{"formula": "MgAgZn₂", "sg": "#65", "xc": "LDA", "D(E) averaged from about 0.2 eV below to about 0.2 eV above E_F [states/eV per atom]": 0.294, "Fermi-surface average of v_F [10⁵ m/s]": 10.61}
{"formula": "VZrS₃Se", "sg": "#8", "xc": "LDA", "D(E) averaged from about 0.2 eV below to about 0.2 eV above E_F [states/eV per atom]": 0.597, "spin polarisation of the electronic states near the Fermi level [%]": 77.89, "largest on-site spin moment [μ_B]": 0.928}